TiSnS2Se2 [Cm] was studied in PBE, where its minimum distance from S to its nearest neighbors equals 2.317 angstrom and its maximum distance from S to its first-shell neighbors equals 2.753 angstrom. Pb2SSe [Pmm2] (+1% uniaxial strain along [010], other dimensions held) was studied in PBE (remark: doubtful), where its minimum distance from S to its nearest neighbors equals 2.911 angstrom and its maximum distance from S to its first-shell neighbors equals 3.235 angstrom. Within PBE+D3(BJ), HfPtS2Se2 [Pm] is found to have a minimum distance from S to its nearest neighbors of 2.414 angstrom and a maximum distance from S to its first-shell neighbors of 2.579 angstrom. CdMnSSe [Cm] was studied in PBEsol, where its minimum distance from S to its nearest neighbors equals 2.376 angstrom and its maximum distance from S to its first-shell neighbors equals 2.546 angstrom. Within PBE+D3(BJ), In6TeSe2S3 [Cm] is found to have a minimum distance from S to its nearest neighbors of 2.567 angstrom and a maximum distance from S to its first-shell neighbors of 2.575 angstrom. WMoS2Se2 [Cm] was studied in PBE+D3(BJ), where its minimum distance from S to its nearest neighbors equals 2.404 angstrom and its maximum distance from S to its first-shell neighbors equals 2.412 angstrom. ScGaS3 [P3m1] (external pressure of 0.5 GPa) was studied in PBE+D3(BJ) (remark: doubtful), where its minimum distance from S to its nearest neighbors equals 2.220 angstrom. Within PBE+D3(BJ), PtSSe [C2/m] is found to have a minimum distance from S to its nearest neighbors of 2.389 angstrom and a maximum distance from S to its first-shell neighbors of 2.410 angstrom.